Simulation summary

compound, case, functional, d_min(Ce–F) [angstrom], longest Ce–F bond [angstrom], Ce–OH distance [angstrom], shortest Ce–OH2 bond length [angstrom], longest Ce–OH2 bond length [angstrom]
[CeF3(OH)(H2O)2]- in aqueous media, "roughly octahedral, doublet", B3LYP-D4/C-PCM with no outer waters, 2.230, 2.241, 2.449, 2.845, 2.870